DFT results

| Compound | Space group | System | Functional | Remark | Result | expt. |
|---|---|---|---|---|---|---|
| Ca5VO6 | C2/m | - | r2SCAN+U | - | bulk modulus B 125 GPa | - |
| MgGa2SiAs4 | P2221 | (021) surface | r2SCAN+rVV10 | may be polar | surface energy σ 0.9 J/m^2 | - |
| SrCa(O2)2 | C2/m | - | r2SCAN+rVV10 | - | net magnetic moment μ 0.0 Bohr magnetons per atom | - |
| BiNiO3 | P21/c, no. 14 | - | DFT-r2SCAN | - | energy relative to competing phases 87 meV atom⁻¹ | - |
| Si3P4 | C2/m, no. 12 | temperature: 300 | Boltzmann equation in the hybrid HSE06 | - | orientationally averaged κ_ph at T = 300 K from the BTE with HSE06 force constants 25.60 W/(m·K); HSE06 lattice thermal conductivity along the least conductive direction at 300 K 1.57 W/(m·K); κ_lat anisotropy (most conductive over least conductive direction) at T = 300 K in HSE06 35.6; mean relative phonon linewidth at 300 K (HSE06) 0.4 %; wave-like tunneling fraction of κ_L at 300 K from the Boltzmann transport equation with HSE06 0.70 % | - |
| CuMoO2 | R-3m, no. 166 | temperature: 300, mass of: Cu, mass: 23.0 | Boltzmann equation in r2SCAN+U, with Cu's mass set to 23 | - | mean phonon Γ/ω at 300 K (r2SCAN+U BTE, atomic mass of one species altered) 0.66 %; off-diagonal fraction of the phonon thermal conductivity at 300 K in an r2SCAN+U BTE calculation with the mass of one atomic species changed 0.40 %; four-phonon scattering fraction for heat-carrying phonons at 300 K (BTE, r2SCAN+U, one element's mass changed) 18.7 %; mean free path above which phonons carry half of the heat at 300 K (Boltzmann transport equation, r²SCAN+U, altered mass for one element) 51.9 nm | - |
| Ti5WO13 | P-1, no. 2 | - | HSE06, of the electrons alone, at long wavelengths | - | refractive index (RI) 2.386; birefringence Δn 0.097 | - |
| Li2Ti3Pd2AuIn2Al | I-4m2, no. 119 | (101) face | DFT-r2SCAN | may be polar | surface energy σ 1.6 J/m^2 | - |
| NaMnTe2 | R-3m, no. 166 | - | DFT-r2SCAN | - | V/N 27 Å^3/atom | - |
| MgTa2O4 | Pnnm, no. 58 | - | DFT-r2SCAN | - | bulk modulus B 187 GPa | - |
| Ba4RuSi | P4/nmm, no. 129 | - | DFT-r2SCAN | - | net magnetic moment μ 0.0 Bohr magnetons per atom | - |
| Pr3Os4Ge13 | Pm-3n, no. 223 | - | DFT-r2SCAN | 4f levels left out | theoretical band gap 0.0 eV | - |
| HfMoTe2SeS | P-3m1 | - | rev-vdW-DF2, from the elastic constants | - | polycrystalline longitudinal sound velocity 3.09 km s⁻¹; polycrystalline shear wave velocity v_s 1.81 km s⁻¹; Debye temperature θ_D calculated from elastic constants 189 K | - |
| SrTiO3 | R-3c, no. 167 | - | DFT-HSE06 | - | theoretical band gap 3.4 eV | SrTiO3 (cubic perovskite, Pm-3m): band gap = 3.25 eV |
| SrTaS3 | Pnma, no. 62 | - | DFT-r2SCAN | - | unscreened plasma frequency along a 0.47 eV; unscreened plasma frequency along b 3.04 eV; unscreened plasma frequency along c 0.23 eV | - |
| W5SbO18(NO2) | Cm, no. 8 | - | r2SCAN+U | - | theoretical minimum direct band gap 1.78 eV | - |
| LiBe2NOF6 | P3121 | (01-11) surface | r2SCAN+D3 | may be polar | surface energy σ 0.5 J/m^2 | - |
| Na2LiMg2In3 | P-4m2, no. 115 | spin-orbit: if heavy | phonons alone in r2SCAN, at 300 K | - | ρ_ph(300 K) from r2SCAN with any SOC correction 36.39 micro-ohm cm; electron mean free path λ at 300 K (r2SCAN, with any SOC correction) 11.5 nm | - |
| Fe5CoB2 | Amm2, no. 38 | - | DFT-r2SCAN | - | bulk modulus B 211 GPa | - |
| ordered GaSb0.75As0.25 | I-42m, no. 121 | - | r2SCAN+rVV10 | - | net magnetic moment μ 0.0 Bohr magnetons per atom | - |
| AgCd3 | Fm-3m, no. 225 | (110) face | DFT-r2SCAN | - | surface energy σ 0.6 J/m^2 | - |
| RbCuO | R-3c, no. 167 | - | r2SCAN+U | - | D_calc 3.96 g cm⁻³; energy relative to competing phases 91 meV atom⁻¹ | - |
| LiDy2TaO6 | P21/c, no. 14 | - | r2SCAN+rVV10 | 4f moments left out | net magnetic moment μ 0.0 Bohr magnetons per atom | - |
| Hf2ReB2 | P4/mbm, no. 127 | (301) face | DFT-PBEsol | - | electron work function 4.0 eV | - |